Simulation summary

At the r²SCAN level, interstitial N next to interstitial O in 4H-SiC (space group P63mc) (in its lowest form at each charge) (remark: not checked against measurements) shows an Ω_rel for q = -1 with EF at the valence-band maximum of 17.3 Å^3, a defect relaxation volume in charge state -1 at EF = E_CBM of 16.9 Å^3, a linear strain dependence of the formation energy under in-plane biaxial tension on (001), defect charge -1, Fermi level pinned at the valence band edge of -392 meV/%, a rate of change of the formation energy with uniaxial-stress tensile strain along [100], q = -1, Fermi energy at the valence band edge, lowest value over orientations of -194 meV/% and a maximum strain derivative of the defect formation energy over orientations, uniaxial tension along [100], charge state -1, Fermi level at the VBM of -82 meV/%. According to HSE06, Mg at an interstitial site (Mg_{i}) in baddeleyite-type hafnia (in the lowest-energy configuration along its migration path) (remark: a rival form or path lies close; not checked against measurements) has an Ω_rel for q = +2 with EF at the valence-band maximum of 7.1 Å^3 and a defect relaxation volume in charge state +2 at EF = E_CBM of 7.2 Å^3.